We ran DFT (PBEsol) on a single-layer NbOI₂ sheet with the NbOI₂-type lattice (at +2% strain along the metal-oxygen chain axis with the other axis held, in a form with no polar shift, on the polar form's lattice) (remark: not checked against measurements) and found that its energy relative to the polar form is 62.00 meV per 8-atom cell.
When an NbOI2-type monolayer of NbOBr2 (at +2% biaxial strain, in a form with the cell's two metals shifted opposite ways, on the polar form's lattice) is calculated with r²SCAN+rVV10 (remark: not checked against measurements), the energy relative to the polar form is 13.69 meV per 8-atom cell.
When an NbOI2-type monolayer of NbOCl2 (at +1% biaxial strain, in a form with no polar shift, on the polar form's lattice) is calculated with r²SCAN+rVV10 (remark: not checked against measurements), the energy relative to the polar form is 86.27 meV per 8-atom cell.